Al4HfSc5 (P4/mmm) by DFT-r2SCAN => L* value 79, a* coordinate in CIELAB color space 0.00, CIE b* 2, CIELAB chroma 2
C10H12N2O6S2 (P21/c) by r²SCAN+rVV10 => electron occupation of the 2p subshell per nitrogen atom 3.8, DOS-weighted average of E − E_VBM over occupied N 2p states -8.68 eV, electron occupation of the 3p subshell per sulfur atom 1.5, DOS-weighted average of E − E_VBM over occupied S 3p states -7.16 eV
GaNaO5W (C2/c) by DFT-r2SCAN => electron effective mass at 2° from the c axis 0.63 mₑ, b-axis electron effective mass 1.6 mₑ, electron mass in a direction 2° away from the perpendicular to the b–c plane 1.8 mₑ
Mg2Pt2Ga3 (C2/m) by DFT-r2SCAN => minimum platinum–gallium bond distance d_min 2.53 Å, minimum magnesium–platinum bond distance d_min 2.73 Å